Simulation summary

At the r²SCAN+U level, the Bᵢ defect in Na₂SrMnV₂O₈ (P2₁/c) shows a volume change on inserting one B atom of 13.7 Å^3 and a Δμ_tot of the cell upon incorporation of a single B atom of -1 Bohr magnetons.
According to r²SCAN, interstitial B in Zr3Cu3O (Fd-3m) has a volume change on inserting one B atom of 9.6 Å^3 and a Δμ_tot of the cell upon incorporation of a single B atom of 0.00 Bohr magnetons.
According to r²SCAN, the Bᵢ defect in La₃Ni₄P₄O₂ (I4/mmm) has a volume change on inserting one B atom of 10.4 Å^3 and a Δμ_tot of the cell upon incorporation of a single B atom of 0.00 Bohr magnetons.
According to r²SCAN, the Bᵢ defect in Ni₂Si₃ (P6₃/mmc) (remark: with one Ni atom pushed out of its site) has a volume change on inserting one B atom of 4.8 Å^3.